First-principles data

DD-PBE0 run on amorphous indium gallium zinc oxide (In:Ga:Zn = 1:1:4 in atomic ratio) with interstitial oxygen, where, in charge state 0, a peroxide bond joins an O lying 2.00 Å from Zn and 2.20 Å from In to an O lying 1.97 and 1.99 Å from two Zn atoms (remark: a learned potential made the glass; not checked against measurements, and a related check on crystals missed; a single hole may be bound too weakly; one site in one model; includes a lasting rearrangement of the glass; a lower form of another sort isn't counted) finished: (0/1-) charge transition level below the CBM = 0.98 eV, (1-/2-) charge transition level below the CBM = 1.72 eV, (0/1-) charge transition level above the VBM = 2.32 eV, (1-/2-) charge transition level above the VBM = 1.58 eV
r²SCAN run on zinc-blende GaAs (space group F-43m), Sn on Ga's site next to a vacancy of Ga, net spin 1 μB at charge -1 and 0 μB at charge -2 (remark: depends on the cell's size; such values missed their lab check) finished: spectral width of the emission at T = 0 K (e⁻ capture, initial q = -1) = 0.11 eV, spectral width of the emission at T = 0 K (h⁺ capture, initial q = -2) = 0.07 eV
r²SCAN molecular dynamics run on Sb2Te3, recoiling Te atom, tetradymite structure, bonded to 3 Sb, 140-atom cell at 0 K, at r2SCAN+rVV10's lattice, kicked about 3° off the line of one of its bonds, towards that neighbour, 3° from pointing at a bonded neighbour, 53° from the c axis, on a line that passes 0.2 Å from the Sb atom 3.0 Å ahead finished: peak kinetic energy of any non-PKA atom (6.91 eV recoil) = 4.3 eV, peak kinetic energy of any non-PKA atom (11.9 eV recoil) = 8.0 eV, peak kinetic energy of any non-PKA atom (17.2 eV recoil) = 12.3 eV, peak kinetic energy of any non-PKA atom (20.6 eV recoil) = 15.1 eV, peak kinetic energy of any non-PKA atom (24.8 eV recoil) = 18.6 eV, peak kinetic energy of any non-PKA atom (29.7 eV recoil) = 22.7 eV
r²SCAN molecular dynamics run on reconstructed F-terminated a-Al₂O₃ surface, one impact of a neutral 15 eV Ar atom, θ = 0° from the surface normal, impact parameter b = 1.32 Å (F, height 0.7 Å) and 1.45 Å (Al, depth 0.5 Å), T_slab = 0 K, depth = 0 at the topmost host atom, negative above (remark: one trajectory, not a mean; a learned potential made the glass) finished: kinetic energy (KE) of the bombarding particle after 47 fs = 5.04 eV, kinetic energy (KE) of the bombarding particle after 59.9 fs = 2.79 eV, kinetic energy (KE) of the bombarding particle after 100.2 fs = 2.15 eV, kinetic energy (KE) of the bombarding particle after 136.2 fs = 2.48 eV, kinetic energy (KE) of the bombarding particle after 154.2 fs = 2.59 eV, kinetic energy (KE) of the bombarding particle after 190.2 fs = 2.61 eV